## Y3Pd (Pnma), (110) surface
DFT (r2SCAN) results
surface energy σ: 1.12 J/m2